crystal  space group  system  method  remark  result
trigonal Al3 As2 In3 P4  No. 156  Si_P center (site 4 of 4), sublattice concentration 1/12  DFT-r2SCAN  -  lattice constant a 4.062 Å; lattice constant c 20.13 Å; mean distance from the doped site to its 4 nearest neighbours 2.502 Å; change in volume per atom 0.459 %
tetragonal Cu6 Ge1 Se8 Ti1  No. 119  Te_Se center (next to 3 Cu and 1 Ti), sublattice concentration 1/16  DFT-r2SCAN  -  lattice constant a 7.857 Å; lattice constant c 11.16 Å; mean distance from the doped site to its 4 nearest neighbours 2.583 Å; change in volume per atom 1.187 %
trigonal Hf3 Se5 Te3 Ti1  No. 156  Cl_Se center (site 5 of 5), 20% Cl substitution  r2SCAN+D3(BJ)  -  lattice constant a 3.736 Å; lattice constant c 25.60 Å; mean distance from the doped site to its 3 nearest neighbours 2.657 Å; change in volume per atom -2.115 %
Cu3BiSe4  Pmn21  -  DFT-r2SCAN  -  lattice constant a 8.034 Å; lattice constant b 6.905 Å; lattice constant c 6.730 Å
monoclinic Ag2 Al4 Cu3 Ti1  No. 8  -  DFT-PBEsol  -  lattice constant a 13.02 Å; lattice constant b 4.128 Å; lattice constant c 6.404 Å
orthorhombic Ir4 Mn1 V3  No. 65  Co_Ir center (site 2 of 2), sublattice concentration 1/16  DFT-PBEsol  doubtful  lattice constant a 7.203 Å; lattice constant b 7.652 Å; lattice constant c 3.811 Å; mean distance from the doped site to its 12 nearest neighbours 2.603 Å; change in volume per atom -1.000 %
tetragonal Ag1 Al1 Cu1 Ti1  No. 99  -  DFT-r2SCAN  -  lattice constant a 2.852 Å; lattice constant c 7.399 Å
cubic ordered Mg₀.₇₅Zn₀.₂₅Se  No. 215  Te_Se center, sublattice concentration 1/16  DFT-r2SCAN  -  lattice constant a 5.908 Å; mean distance from the doped site to its 4 nearest neighbours 2.714 Å; change in volume per atom 1.575 %